Computed values

r2SCAN+U predicts that NaMgNiAtO<sub>6</sub> (P312) has a mean Bader charge (Na) of 0.91 e, a mean Bader charge (Mg) of 1.74 e, a mean Bader charge (Ni) of 1.34 e, a mean Bader charge (At) of 3.24 e and a mean Bader charge (O) of -1.21 e.
r2SCAN+rVV10 predicts that Rb3Pb2CeS6 (C2/m) has a mean Bader charge (Rb) of 0.80 e, a mean Bader charge (Pb) of 1.11 e, a mean Bader charge (Ce) of 1.96 e and a mean Bader charge (S) of -1.10 e.
r²SCAN predicts that YPt<sub>2</sub>Al<sub>9</sub> (I4<sub>1</sub>/amd) has a mean Bader charge (Y) of 1.60 e, a mean Bader charge (Pt) of -4.35 e and a mean Bader charge (Al) of 0.79 e.
r2SCAN+rVV10 predicts that C<sub>10</sub>H<sub>10</sub>F<sub>4</sub>N<sub>3</sub>NbO (Cc) has a mean Bader charge (Nb) of 3.03 e, a mean Bader charge (C) of 0.30 e, a mean Bader charge (O) of -1.11 e, a mean Bader charge (N) of -1.35 e, a mean Bader charge (H) of 0.20 e and a mean Bader charge (F) of -0.71 e.